Crystal  Space group  Case  experiment  Method  Remark  Result
Tl2S  P-3m1, No. 164  -  Tl2S (anti-CdI2 type): formation enthalpy = -97 kJ/mol  r2SCAN+rVV10  -  formation energy -0.40 eV atom⁻¹
Bi2BrF5  Pm  -  -  r2SCAN+rVV10  -  density 7.62 g/cm^3; energy above the convex hull of competing phases 67 meV per atom; cohesive energy 3.67 eV atom⁻¹
K2TaSbO6  Fm-3m, No. 225  -  -  r2SCAN meta-GGA  -  electronic dielectric constant 4.18; lowest zone-centre optical mode frequency 155 1/cm; ω_max(Γ) with LO–TO splitting 887 1/cm
LiGeSbTe3  R3m, No. 160  -  -  r2SCAN+rVV10  -  total magnetic moment per atom 0.00 μB/atom
Mg2InS2Br3  C2/m, No. 12  -  -  r2SCAN meta-GGA  -  calculated Eg 2.82 eV
Rb5Hf2Cl13  C2/m  -  -  r2SCAN meta-GGA  -  density 3.17 g/cm^3; energy above the convex hull of competing phases 28 meV per atom; cohesive energy 3.93 eV atom⁻¹
SnSb2Te4  R-3m, No. 166  -  -  HSE06 hybrid DFT  -  calculated Eg 0.28 eV
MgZn7  P-6m2, No. 187  wavelength: 532, thickness: 10  -  DFT (PBEsol)  -  CIE 1976 a,b chroma 1; solar-weighted absorptance of a planar surface 14 %; visible light transmittance of a film 10 nm thick 10 %; spectral width of the hyperbolic region 0.00 eV; polarization contrast in reflectance at 532 nm 3 points
Mn2RhPd  Fm-3m, No. 225  -  -  r2SCAN meta-GGA  the magnetic order is undecided  total magnetic moment per atom 2.31 μB/atom
CN  Pnnm, No. 58  -  -  r2SCAN meta-GGA  -  density 3.51 g/cm^3; energy above the convex hull of competing phases 404 meV per atom; cohesive energy 5.81 eV atom⁻¹
Mg2AlSbTe2  Imm2  -  -  r2SCAN+rVV10  -  cell volume per atom 32.0 Å³ per atom
SrNiCuSi  R3m  wavelength: 633, thickness: 10  -  DFT (PBEsol)  -  CIE 1976 a,b chroma 5; solar-weighted absorptance of a planar surface 40 %; visible light transmittance of a 10 nm thick film 42 %; spectral width of the hyperbolic region 0.37 eV
BaSrAu2Sb2  P-6m2, No. 187  -  -  isotropic Eliashberg theory in PBEsol  -  isotropic Migdal–Eliashberg critical temperature 0.0 K
RuPSe  P21/c, No. 14  -  -  r2SCAN meta-GGA  -  cell volume per atom 16.4 Å³ per atom
MgCdCl4  R-3m, No. 166  -  -  HSE06 hybrid DFT  -  calculated Eg 5.42 eV
Pd3Cd  I4/mmm, No. 139  -  -  r2SCAN meta-GGA  -  λ⟨ω²⟩ 32 meV²; ω_log (r2SCAN) 12.3 meV